{"compound": "Zn4As2Se", "space_group": "P4/mmm", "method": "r2SCAN+rVV10", "formation energy [eV per atom]": -0.14}
{"compound": "InGa3Sb4", "space_group": "P-43m", "method": "r2SCAN+rVV10", "formation energy [eV per atom]": -0.01}
{"compound": "Ti3Te2", "space_group": "I4/mmm", "method": "r²SCAN", "formation energy [eV per atom]": -0.63}
{"compound": "TiRu3B2", "space_group": "Amm2", "method": "r²SCAN", "formation energy [eV per atom]": -0.50}
{"compound": "Bi2ZrO5", "space_group": "P-1", "method": "r2SCAN+rVV10", "formation energy [eV per atom]": -2.19}
{"compound": "Ti2SiS5", "space_group": "P-1", "method": "r2SCAN+rVV10", "formation energy [eV per atom]": -1.24}
{"compound": "Mn3RuGaSb5", "space_group": "P63mc", "method": "r2SCAN+rVV10", "formation energy [eV per atom]": -0.13}
{"compound": "Ba2MgTeS2", "space_group": "Pnma", "method": "r²SCAN", "formation energy [eV per atom]": -2.02}
{"compound": "Hf5C2", "space_group": "P63/mmc", "method": "r²SCAN", "formation energy [eV per atom]": -0.62}
{"compound": "CuFeO(OH)2F", "space_group": "P1", "method": "r2SCAN+U+rVV10", "formation energy [eV per atom]": -1.41}
{"compound": "In4WO5", "space_group": "P-1", "method": "r²SCAN", "formation energy [eV per atom]": -1.48}
{"compound": "BiMoS3", "space_group": "P1", "method": "r2SCAN+rVV10", "formation energy [eV per atom]": -0.71}